Task: estimate the r²SCAN+D3(BJ)-ATM result for YPtGa₃ intermetallic (space group I-4m2, #119).
Answer: density of states within about 0.4 eV of the Fermi level 0.364 states/eV per atom

Task: estimate the LDA result for a platinum-on-nickel substitution in cobalt nickel silicide (CoNiSi₄) (space group P4/mmm, #123) (1-in-4 replacement).
Answer: density of states within about 0.4 eV of the Fermi level 0.201 states/eV per atom

Task: estimate the GGA-PBE result for a neutral iridium antisite on the yttrium site in C15 YIr₂ (cell size N_atoms = 24).
Answer: density of states within about 0.4 eV of the Fermi level 0.821 states/eV per atom

Q: What does GGA-PBEsol give for a niobium-on-tungsten substitution (next to 2 Mo and 6 W) in ordered W₀.₆Mo₀.₄ (space group Fmmm, #69) (4.76% Nb substitution)?
A: The density of states within about 0.4 eV of the Fermi level is 0.537 states/eV per atom.

Task: estimate the GGA-PBE result for ZnSnAsSb (space group R3m).
Answer: density of states within about 0.4 eV of the Fermi level 0.080 states/eV per atom

Q: What does GGA-PBE give for a neutral Co vacancy in NiCo2S4 (space group I41/amd) (28-atom cell)?
A: The density of states within about 0.4 eV of the Fermi level is 0.638 states/eV per atom.

Task: estimate the RPBE result for a substitutional tin impurity (site 1 of 2) in R8 germanium (3.12% Sn substitution).
Answer: density of states within about 0.4 eV of the Fermi level 0.152 states/eV per atom

Q: What does LDA give for neutral oxygen at an interstitial site in molybdenum indium arsenide (Mo₆InAs) (space group Pm-3, #200) (cell size N_atoms = 32)?
A: The density of states within about 0.4 eV of the Fermi level is 0.560 states/eV per atom.

Task: estimate the GGA-PBE result for Ta₆In₅ intermetallic (space group P6₃/mmc, #194).
Answer: density of states within about 0.4 eV of the Fermi level 0.511 states/eV per atom

Q: What does GGA-PBEsol give for Hf₃As₂S₃ (space group P-62m, #189)?
A: The density of states within about 0.4 eV of the Fermi level is 0.183 states/eV per atom.

Task: estimate the MS2 result for an oxygen-on-nitrogen substitution (site 2 of 2) in hafnium zirconium nitride (Hf₅ZrN₆) (space group C2/m, #12) (16.7% O substitution).
Answer: density of states within about 0.4 eV of the Fermi level 0.326 states/eV per atom

Task: estimate the r²SCAN result for La2CuO4 (space group Cmce).
Answer: density of states within about 0.4 eV of the Fermi level 0.135 states/eV per atom

Task: estimate the r²SCAN+rVV10 result for Sb substituting for Ta in a sheet of TaWSe4 (25% Sb) (remark: doubtful: the average over energy may be far from the value at the Fermi level itself, and can even change the other way).
Answer: density of states within about 0.4 eV of the Fermi level 0.246 states/eV per atom

Task: estimate the GGA-PBEsol result for a lithium-on-magnesium substitution in half-Heusler MgCuSn (1-in-8 replacement).
Answer: density of states within about 0.4 eV of the Fermi level 0.345 states/eV per atom

Q: What does LDA give for tetragonal molybdenum monoboride(110) surface (4.4 Å thick)?
A: The density of states within about 0.4 eV of the Fermi level is 0.510 states/eV per atom.

Q: What does r²SCAN+rVV10 give for a neutral Ag vacancy in AgCu2Sn (space group P21/m) (32-atom cell)?
A: The density of states within about 0.4 eV of the Fermi level is 0.256 states/eV per atom.